Simulation summary

Ti4TaN5 (space group P63/mmc), (10-10) surface
functional: r²SCAN
WF: 3.82 eV

Mn3Co3Ge2Si (space group P-62m), (10-11) surface
functional: r²SCAN
WF: 4.26 eV

InTe3 (space group #229), (411) surface plane
functional: r²SCAN+rVV10
WF: 4.86 eV

HfNb5 (space group #164), (10-10) surface plane
functional: r²SCAN+rVV10
WF: 3.78 eV

YCu2Si2 (space group #139), (101) surface plane
functional: GGA-PBEsol
WF: 3.25 eV

Ta2W2B (space group #63), (010) surface plane
functional: r²SCAN
WF: 5.15 eV

TaMoRe2 (space group #225), (221) surface plane
functional: r²SCAN
WF: 4.27 eV

SrIr2As2 (space group #139), (116) surface plane
functional: r²SCAN
WF: 3.52 eV

Mo2B (space group I4/m), (121) surface
functional: r²SCAN
WF: 4.51 eV

TaNiOs (space group #62), (013) surface plane, without spin polarization
functional: r²SCAN
WF: 4.93 eV

La2YMg2 (space group #139), (105) surface plane
functional: GGA-PBEsol
WF: 3.42 eV

GeSb2 (space group #164), (10-10) surface plane
functional: r²SCAN+rVV10
WF: 4.76 eV

NaC6 (space group #191), (0001) surface plane
functional: r²SCAN
WF: 2.91 eV

Hf2TiPt3Zn3 (space group #63), (001) surface plane
functional: r²SCAN
WF: 4.38 eV

WTc (space group #131), (112) surface plane
functional: r²SCAN
WF: 4.58 eV

Y3InTe2 (space group #71), (103) surface plane
functional: r²SCAN+rVV10
WF: 3.56 eV

Ac3C4 (space group Cmmm), (100) surface
functional: r²SCAN
WF: 2.82 eV

NbCuGa2 (space group P4/mmm), (101) surface
functional: r²SCAN
WF: 4.30 eV

IrAlSi6 (space group #166), (0001) surface plane
functional: r²SCAN
WF: 5.30 eV

Ba2SrOs3Ir3B6 (space group #22), (103) surface plane
functional: r²SCAN
WF: 3.45 eV

MnP-type PtGe (space group #62), (101) surface plane
functional: r²SCAN
WF: 5.02 eV

NdNiGe2 (space group #63), (110) surface plane, without spin polarization
functional: r²SCAN
WF: 3.15 eV

LiNi2Sn (space group Fm-3m), (111) surface, no spin
functional: r²SCAN
WF: 3.06 eV

Mo6B5 (space group #38), (100) surface plane
functional: GGA-PBEsol
WF: 3.48 eV